Within ωB97X-D3(BJ), gaseous ZrCl(NH2)3⁻ (doublet, anion of: triamidochlorozirconium) (remark: the ion is at best metastable) is found to have a largest N-Zr-N angle of 140 degrees.